Simulation summary

r2SCAN predicts that Ba₅PdSn₄ [P1̄] has a density of 5.45 g/cm^3, an energy above the lowest-energy combination of other phases of 51 meV/atom, a cohesive energy per atom of 3.50 eV/atom and a D(E_F) of 0.29 per eV per atom.

r2SCAN predicts that PbZn₂O₄ [Fd3̄m] has a net spin moment of 0.00 Bohr magnetons per atom.

r2SCAN predicts that Ca₃PdIn₃Ga₂ [P6̄2m] (element: H) has a mean binding energy of hydrogen atoms occupying interstitial voids of 0.38 eV/atom, a ΔV/V_0 on H insertion of 0.7 %, a number of H atoms inserted per formula unit of 1, an E_hull of the H-filled phase (that phase excluded from the hull) of 60 meV/atom and a magnitude of the volume change per added H atom of 1.4 Å^3.

HSE06 predicts that TlScS2 [P63/mmc] has a net spin moment of 0.00 Bohr magnetons per atom.

r2SCAN gives CdTi(BO₃)₂ [P6₃/m] a bulk modulus B_0 of 152 GPa.

r2SCANh gives SrInSiH [P3m1] a calculated smallest direct band-gap energy E_g,dir of 1.82 eV, a density of 4.49 g/cm^3 and an energy above the lowest-energy combination of other phases of 74 meV/atom.

r2SCAN gives lithium metaborate [Cmc2₁] a ΔH_f of -2.49 eV/atom. Experimentally, LiBO2 (P21/c) has a formation enthalpy of -1032.2 kJ/mol (298.15 K).

r2SCAN gives Cu2MnGeSe4 [Pmn21] a ΔH_f of -0.45 eV/atom.

r2SCAN+rVV10 gives Cd2Mn5Fe2S10 [C2] an average volume per atom of 21.8 A^3/atom.

r2SCAN+rVV10 predicts that CrVO₃ [R3̄] has a ΔH_f of -2.59 eV/atom.

r2SCAN predicts that SiN₂ [Pa3̄] has an elastic shear modulus of 369 GPa and a Young's modulus of 820 GPa.

GW (G0W0@r2SCAN) gives Sm₂ZrS₅ [Pnma] (remark: 4f levels left out) a calculated bandgap of 2.22 eV.

r2SCAN+rVV10 gives magnesium iodide [Pbcn] a ΔH_f of -1.15 eV/atom. In experiments on MgI2 (P-3m1), the formation enthalpy is -364 kJ/mol (298 K).

r2SCAN predicts that SrMnSbF [P4/nmm] has an energy gain of the lowest magnetic state found (collinear or noncollinear) over the trial's own order of 0.0 meV per magnetic atom, a stabilisation energy of non-collinear magnetic order at fixed crystal structure of 0.0 meV per magnetic atom, an energy gain of noncollinear order over the lowest collinear state of 0.0 meV per magnetic atom, a stabilisation energy of non-coplanar magnetic order with respect to the lowest-energy planar or collinear order of 0.0 meV per magnetic atom, an E_FM − E_min (minimum over collinear and non-collinear orders) of 347 meV per magnetic atom and a magnetisation with non-collinear order allowed of 0.00 T.

r2SCAN predicts that EuZnSn [Pnma] has a bulk modulus B_0 of 51 GPa.

r2SCAN predicts that NaPtPb [P4/nmm] has a density of 9.36 g/cm^3, a cohesive energy per atom of 3.51 eV/atom and a D(E_F) of 0.323 per eV per atom.